{"formula": "Ba1 Ir1 O6 Pd1", "sg": "P312, #149", "case": "-2.4% (0001) biaxial strain", "xc": "LAK", "net moment [μB/atom]": 0.33}
{"formula": "magnesium germanium nitride (MgGeN2)", "sg": "R3m, #160", "case": "+1% axial strain in the [0001] direction", "xc": "DFT-r2SCAN", "lowest optical phonon at the zone centre (negative if imaginary) [cm⁻¹]": 162.4, "mean lattice thermal conductivity at 300 K [W/(m K)]": 53.40, "lattice thermal conductivity across the c axis at 300 K [W/(m K)]": 61.09, "lattice thermal conductivity along the c axis at 300 K [W/(m K)]": 38.03, "mean lattice thermal conductivity at 300 K with a single isotope of each element [W/(m K)]": 60.59}